DFT results

[r²SCAN+rVV10] AlN(0001) with 0.75 ML OH and 0.25 ML H2O together capping every top Al atom, Cl atom (no bond to the surface; accepting 3 H bonds from O) of reacted SiH2Cl2 (split into ClH2Si (on O) and Cl (with no bond to the surface)), coverage 1.00 per nm² (remark: the slab has an unscreened polarization field; the surface is metastable, as it has a lower form; other products may be lower): shortest hydrogen-bond length from H to its acceptor (accepted from O) = 1.86 Å, height above the adsorbate-free surface's top heavy atom = 2.1 Å